We ran r²SCAN+rVV10 on a neutral H interstitial defect in HgMnO3 (R-3) (30-atom cell) and found that its net spin magnetization integrated over the cell is 1 Bohr magnetons and its largest atomic spin magnetic moment is 3.318 Bohr magnetons.